Simulation summary

compound & space group & functional & result \\
\hline
SrMnOS & Pnma & r2SCAN & formation energy per atom -2.18 eV atom⁻¹ \\
Zr$_4$Mo$_3$ & P6/mmm & r2SCAN & bare plasma frequency ω$_{pl}$ 4.17 eV; rms Fermi velocity ⟨v_F²⟩^(1/2) 3.69 ×10⁵ m/s; ρ$_{0λ}$ product 11.4 ×10⁻¹⁶ Ω m²; plasma frequency along the direction where it is lowest 3.64 eV; ħω_p (max) 4.41 eV; ρ × λ (best axis) 10.9 ×10⁻¹⁶ Ω m² \\